individual B atom on a defect-free, free-standing trigonal prismatic (1H) WS₂ monolayer, at the maximum of the minimum-energy path through the sheet by r2SCAN+rVV10 (remark: bonds of the sheet break open) -> wavenumber of the guest's highest vibration in the harmonic approximation (sheet immobilised) 821 1/cm, 2nd highest harmonic normal-mode frequency of the guest with all host atoms fixed 684 1/cm, 3rd largest harmonic wavenumber from the guest-only partial Hessian (sheet fixed) 424 1/cm
single Se atom on free-standing monolayer 1H-MoS₂ with O substituting one S in the top layer, site reached on approach from above by r2SCAN+rVV10 (remark: within the noise) -> 2nd highest harmonic normal-mode frequency of the guest with all host atoms fixed 63 1/cm, 3rd largest harmonic wavenumber from the guest-only partial Hessian (sheet fixed) 56 1/cm
one S atom on free-standing monolayer h-BN with a six-atom hole (one ring) whose 6 rim atoms each carry one H, where it lands by r2SCAN+rVV10 -> wavenumber of the guest's highest vibration in the harmonic approximation (sheet immobilised) 389 1/cm, 2nd highest harmonic normal-mode frequency of the guest with all host atoms fixed 202 1/cm, 3rd largest harmonic wavenumber from the guest-only partial Hessian (sheet fixed) 170 1/cm